First-principles data

polar orthorhombic (Pca21) HfO₂ with Ba on 6.25% of the cation sites and Mo on 6.25% of the cation sites (zero stress, one Hf₂₈Ba₂Mo₂O₆₄ SQS supercell, best unconstrained minimum-energy path found for switching 32 f.u.) was studied in r2SCAN+rVV10 (remark: not checked against measurements; the saddle is unconfirmed), where its polarization switching barrier equals 5.8 meV per formula unit.
an isolated Sn adatom on Pt(111) (unreacted adsorbed state) was studied in r2SCAN+rVV10 (remark: this method missed its lab check; the program warned about an electronic state), where its E_bind vs. free atom (> 0 if bound) equals 5.44 eV.
An O atom (bonded to 4 In; 3.53 Å from the defect) at an O vacancy (charge +2; the missing O was bonded to 4 In; nearest metals In at 2.2 Å, In at 2.5 Å, In at 2.6 Å, In at 2.7 Å and In at 3.1 Å) in amorphous phase of In-Ga-Zn-O with 3:1:1 cation stoichiometry was studied in r²SCAN (remark: not checked against measurements; a learned potential made the glass; without the cell's charged background, about 0.2 eV higher per unit of positive charge; with the core hole its sign may differ), where its initial-state chemical shift of the O 1s binding energy from its mean in the defect-free film equals 0.18 eV and its change in the atom's initial-state O 1s binding energy on introducing the defect equals 0.19 eV.
Within r2SCAN+rVV10, an N atom (in F2N; bonded to 2 F, and to Ge of the surface) of reacted NF3 (split into F2N (on Ge) and F (on Ge)) on Ge(100)-2×1 surface saturated with H–Ge–Ge–OH dimers, all oriented the same way within a row (θ = 0.78 nm⁻²) (remark: other products may be lower) is found to have a minimum bond distance r_min(N–F) of 1.41 Å, a maximum bond distance r_max(N–F) of 1.42 Å, an adsorbate–substrate bond distance d(N–Ge) of 1.97 Å and a height z (z = 0 at the top heavy atom of the adsorbate-free surface) of -0.8 Å.
Within HSE, an O vacancy near the interface of SiO2 on the polar faces of Al0.25Ga0.75N (3.6 Å into the amorphous SiO2 from interface 1, the metal face, (0001), of Al0.25Ga0.75N against SiO2, at a site bonded to 2 Si) (remark: one site in one model; this method missed its lab check) is found to have a defect effective U parameter centered on charge state +1 of 0.49 eV.
Within HSE06 on r2SCAN+rVV10 geometries, wz-GaN:Li,Ti with 8.33% Li and 16.7% Ti as percentages of all cation sites (zero stress, one Ga₃₆Ti₈Li₄N₄₈ SQS supercell, best unconstrained minimum-energy path found for switching 48 f.u.) (remark: not checked against measurements) is found to have a polarization switching barrier of 73.4 meV per formula unit.
titanium dioxide (TiO₂) (space group #136) (rutile structure, uniaxial tensile stress along [110]) was studied in r²SCAN (remark: past the first instability in r2SCAN), where its d_min(Ti–O) at peak stress (neighbor pairs of the unstrained lattice) equals 1.9 Å and its longest Ti-O distance at maximum stress among pairs that are neighbours in the undeformed lattice equals 2.36 Å.
dissociation of adsorbed ZrBr₂ into ZrBr* and Br* on Al-terminated ZrAl₃(110) (D0₂₃ structure) was studied in RPBE//rev-vdW-DF2 (remark: this method puts whole depositions too far uphill), where its ΔE_rxn (species adsorbed separately) equals -0.03 eV.
Within r2SCAN+rVV10 with HSE06 band edges, an interstitial copper atom in hexagonal boron nitride (growth conditions chosen to minimise the dopant's formation energy, Cu chemical potential 0 eV referenced to the element) (remark: a lower state may be missing; the defect may not keep this charge in a larger cell; an unsure finite-size correction; not checked against measurements) is found to have a formation energy at the VBM for charge state +2 of 1.27 eV.
Within r2SCAN+rVV10, a surface O atom (bonded to H and Si, and to Sr of the adsorbate; 0.1 Å above the adsorbate-free surface's top heavy atom; one of 2 alike) beside reacted Sr(C5Me5)2 (split into C10H15Sr (on O) and C10H16 (with H from the slab, with no bond to the surface)) on (101) surface of α-cristobalite SiO₂ with a single-silanol density of 4.9 nm⁻² (θ = 0.61 nm⁻²) (remark: other products may be lower) is found to have an O–H bond length of 0.96 Å, an O–Si bond length of 1.64 Å and an O(surface)-Sr(adsorbate) bond distance of 2.60 Å.
The reaction TiCl3* → TiCl2* + Cl* (further dissociation; following TiCl4 → TiCl3* + Cl*; the grafted Ti is bonded to one N of the surface) on unpassivated TiN(100) surface (surface supercell of 1.16 nm²) was studied in r2SCAN+rVV10, where its ZPE contribution to the activation energy equals -0.01 eV and its difference in zero-point energy between products and reactants (products minus reactants) equals -0.01 eV.
Al on Ga's site next to F on N's site in wurtzite GaN (space group P63mc) (charge 0) was studied in r²SCAN (remark: such values missed their lab check), where its N 1s XPS binding energy shift from the pristine host (initial-state approximation, one atom 3.7 Å away from the defect center) equals 0.09 eV, its N 1s XPS binding energy shift from the pristine host (initial-state approximation, one atom 3.9 Å away from the defect center) equals -0.22 eV, its N 1s XPS binding energy shift from the pristine host (initial-state approximation, one atom 4.4 Å away from the defect center) equals 0.34 eV, its N 1s XPS binding energy shift from the pristine host (initial-state approximation, one atom 4.6 Å away from the defect center) equals -0.18 eV and its N 1s XPS binding energy shift from the pristine host (initial-state approximation, one atom 4.7 Å away from the defect center) equals -0.28 eV.
A Ga atom (with a share of the trapped electrons; neighbours O at 1.89, 1.90 and 2.06 Å; nearest metal Zn at 2.42 Å; 3.33 Å from the defect) at interstitial H (charge -1; as a hydroxyl; nearest metals Ga at 2.4 Å, Zn at 2.4 Å, Zn at 2.8 Å, Zn at 3.0 Å and Zn at 3.1 Å) in amorphous gallium-zinc oxide (1:5 Ga:Zn) was studied in r2SCAN ΔSCF (remark: not checked against measurements; a learned potential made the glass; metals trap two of the electrons, and in HSE06 such forms are almost never as stable as charge +1; includes a lasting rearrangement of the glass; without the cell's charged background, about 0.2 eV higher per unit of positive charge), where its Ga 2p core-level shift (CLS) from the mean Ga binding energy in the pristine film equals -0.41 eV.
N-substituted 2H-MoS₂ (P63/mmc, 2.08% of S replaced, N_N = 7.7×10²⁰ cm⁻³) (layered bulk, neutral dopants in a periodic supercell, undoped r2SCAN+rVV10 lattice parameters, without SOC) was studied in LAK on r2SCAN+rVV10 geometries (remark: not checked against measurements), where its change in energy with doping of the lowest level arising from valence band edge splitting equals -0.613 eV, its Bloch spectral weight of the lowest level of the split VBM equals 16 %, its dopant-induced energy shift of the second-lowest-lying state split from the valence-band edge equals 0.165 eV and its weight of the second-lowest split VBM level in the spectral function equals 80 %.
Within optB88-vdW//rev-vdW-DF2, the SiHI₂–H bond-breaking step SiH₂I₂* → SiHI₂* + H* on Ni-terminated δ-Ni₂Si(100) (b < a < c) with 5.7 I nm⁻² preadsorbed (A = 1.05 nm²) (remark: the same calculation in rev-vdW-DF2 missed its lab check on clean surfaces' barriers) is found to have an activation energy of the reverse reaction from the separately adsorbed products of 0.55 eV, a transition-state energy referenced to the vapor-phase reactant of -0.79 eV and a transition-state energy relative to that on the clean surface, both referenced to the gas phase of 1.49 eV.
Vacancy-mediated migration of scandium in tungsten carbide (WC) (space group #187) (occupying the W lattice site, associated with a missing W atom) was studied in optB86b-vdW on r2SCAN geometries (remark: the same calculation in r2SCAN missed its lab check; may not be converged with the cell's size), where its E_a for diffusion at constant c_v equals 3.20 eV.
Within HISS, Zn on Zr's site in monoclinic ZrO2 (space group P21/c) (net spin 0 μB at charge 0 and 1 μB at charge -1) (remark: one charge is never the lowest (negative U); this method missed its lab check) is found to have a transition level ε(-1/0) measured from the VBM of 2.28 eV and a transition level ε(-1/0) measured down from the CBM of 3.86 eV.
A palladium-on-magnesium substitution in magnesium oxide (MgO) (space group #225) (defect charge +2, carrier-phonon scattering not included) was studied in PBEsol (partly with r2SCAN force constants) + T-matrix and Boltzmann transport (remark: the same calculation in r2SCAN missed its lab check on dopants that give free carriers; the defect's scattering is probably a little low), where its k_L (300 K, defect conc. 1e17 cm⁻³) equals 54.2 W/m·K, its lattice component of the thermal conductivity at room temperature with 1 × 10¹⁸ defects per cm³ equals 54.0 W/m·K, its κ_lat(300 K) at a defect concentration of 1×10¹⁹ cm⁻³ equals 51.9 W/m·K, its 300 K lattice thermal conductivity at a defect density of 1E20 cm-3 equals 39.6 W/m·K and its κ_L at room temperature with 1 × 10²¹ defects/cm³ equals 17.8 W/m·K.
Within r2SCAN molecular dynamics, the recoil ejection of Cu from the surface of (111) surface of copper, initially bare, with 4.6 hydrogen atoms added per square nanometer (0 K, 0.66 nm² cell, one trajectory: Cu kicked outward along the normal with 5.359 eV, 9 Cu-Cu and 2 Cu-H bonds to the surface, 0.91 Å below the topmost atom) is found to have an elevation of Cu relative to its starting height at an elapsed time of 132.06 fs of 3.50 Å and an elevation of Cu relative to its starting height at an elapsed time of 184.88 fs of 4.02 Å.
An O atom (bonded to 4 In; to 3 In without the defect; 2.80 Å from the defect) at an O vacancy with one H 2.8 Å away (charge -1; as H on metal; the missing O was bonded to 3 In; the metals nearest to the vacant site are In at 1.4 Å, Zn at 2.0 Å, Zn at 2.4 Å, In at 2.5 Å and Zn at 3.2 Å) in amorphous indium-zinc oxide (2:1 In:Zn) was studied in r²SCAN (remark: such values missed their lab check; a learned potential made the glass; the structure isn't a minimum in HSE06; it may ionize in a larger cell; metals trap two of the electrons, and in HSE06 such forms are almost never as stable as charge +1), where its C_Q(¹⁷O) equals 3.16 MHz and its η (EFG) equals 0.42.
substitutional S on the Si site 2.8 Å below the Si/Ti-terminated C54-TiSi₂(131) surface (lattice parameters a < b < c) was studied in rev-vdW-DF2, where its z(S) − z(top atoms of clean surface) equals -2.81 Å, its Δr(S) relative to the lattice site equals 0.03 Å, its closest sulfur–titanium contact distance equals 2.47 Å, its closest sulfur–silicon contact distance equals 2.57 Å, its q_Bader(S) equals -1.09 e and its maximum host-atom displacement equals 0.23 Å.
Within ωB97M-V with measured sublimation enthalpies, the reaction of WCl₆(g) with 3 H₂O(g) to give W(s), 3/2 O₂(g) and 6 HCl(g) (remark: this method missed its lab check) is found to have a ΔH_r at 298 K of 6.91 eV.
Within RPBE on r2SCAN geometries, an interstitial platinum atom in tungsten mononitride (WN) (space group #221) (remark: not checked against measurements; it pushes an atom of W off its site) is found to have a solution energy of Pt relative to bulk Pt of 3.99 eV.
The complex formed by a beryllium-on-silicon substitution and a beryllium-on-silicon substitution in 4H-silicon carbide (ground-state configuration in each charge state) was studied in r²SCAN (remark: the pair may not be bound; not checked against measurements), where its relaxation volume (charge state -2, electron reservoir at the VBM) equals -0.8 Å³, its charge-state -2 relaxation volume, Fermi level pinned to the conduction band edge equals -1.5 Å³, its linear strain dependence of the formation energy under in-plane biaxial tension on (001), defect charge -2, Fermi level pinned at the valence band edge equals 126 meV/%, its rate of change of the formation energy with uniaxial-stress tensile strain along [100], q = -2, Fermi energy at the valence band edge, lowest value over orientations equals 17 meV/% and its max. dE_f/dε over orientations (uniaxial stress ∥ [100], tensile ε > 0, q = -2, E_F = E_VBM) equals 110 meV/%.
Within r2SCAN+rVV10, the band of the scissor of CH2 bonded to C and N (mixed with the antisymmetric deformation of CH3 bonded to C; the higher in wavenumber of 2 such; one mode per cell) at the reacting site before the step N-Hf(NH2)(NEtMe)2* + NH3 → N-Hf(NH2)2(NEtMe)* + HNEtMe (earlier: Hf(NEtMe)4 binds at N-H and loses NEtMe as HNEtMe, then NH3 replaces the grafted group's NEtMe with NH2, releasing HNEtMe) on β-Si₃N₄(0001) with 6.0 NH₂/nm² and 6.0 NH/nm² (simulation cell of 1.5 nm²) (remark: not checked against measurements) is found to have a surface-normal component of the infrared intensity per cell of 0.4 km/mol.
The ligand transfer F* + SiCl3(CH3) → Cl* + SiFCl2(CH3), which hands Cl to a top In atom (originally bonded to 6 F) on InF₃(01-12) surface (cell area 1.17 nm²) was studied in r2SCAN+rVV10, where its product-state length of the new Cl-In bond equals 2.55 Å.
An O atom (bonded to 1 In, 1 Ga and 1 Zn; 3.77 Å from the defect) at an O vacancy with one H 3.6 Å away (charge -1; as H on metal; the missing O was bonded to 1 Ga and 3 Zn; the metals nearest to the vacant site are Zn at 1.2 Å, Ga at 1.6 Å, Zn at 2.4 Å, Ga at 3.0 Å and Ga at 3.5 Å) in amorphous phase of In-Ga-Zn-O with 1:3:2 cation stoichiometry was studied in LAK on r2SCAN geometries (remark: such values missed their lab check; a learned potential made the glass; metals trap two of the electrons, and in HSE06 such forms are almost never as stable as charge +1), where its C_Q(¹⁷O) equals 3.98 MHz.
Within r2SCAN ΔSCF on HSE06 geometries, a Si atom (bonded to 1 H at 1.50 Å, 2 O at 1.63 to 1.65 Å and 1 Si at 2.41 Å; bonded to the added H; 0.4 Å into the amorphous SiO2 from the Si/SiO2 interface at the channel's upper face) at interstitial H (charge -1; 1.4 Å into the amorphous SiO2 from the Si/SiO2 interface at the channel's upper face) in a stack of HfO₂/SiO₂ on a (001)-oriented silicon substrate (remark: atoms' shifts narrowly missed their lab check; one small model of the interface; the frozen core made Si's shifts 12% too large in test molecules; includes this model's interface dipole) is found to have a Si 2p binding energy shift with respect to the average in the interior of defect-free silicon of 1.73 eV.
Within GGA-PBEsol, an SnS-type monolayer of SnGeTe2 (Ge and Te above, Sn and Te below) (relaxed from a polar start) (remark: not checked against measurements) is found to have an effective charge from the dipole moment per metal atom divided by its polar displacement of 6.6 e.
a lone Zn adatom at a square-microfaceted A step on Al(111) was studied in GGA-PBEsol, where its E_step − E_terrace (adatom at the lower step edge) equals -0.721 eV.
Within r2SCAN with HSE06 band edges, a ruthenium-on-silicon substitution in hafnon (hafnium silicate) (remark: less sure for a partly filled d or f shell; a charge may not be stable; the host's gap may be too narrow) is found to have a transition level ε(-2/-1) measured from the VBM of 5.38 eV, a transition level ε(-2/-1) measured down from the CBM of 1.87 eV, a transition level ε(-3/-2) measured from the VBM of 5.42 eV and a transition level ε(-3/-2) measured down from the CBM of 1.83 eV.
the aqueous-phase reaction of F⁻ with Si(SiH₃)(OH)₂-SiH₃ (Si cluster model) that breaks the Si-Si bond (2 additional explicit water molecules, 1 M etchant, associative mechanism) was studied in ωB97M-V/C-PCM//B3LYP-D4 (remark: this method missed its lab check; the change with temperature is unreliable), where its base-10 logarithm of the per-bond Eyring rate in s⁻¹ at 80 °C and an etchant concentration of 1 mol L⁻¹ equals 7.7.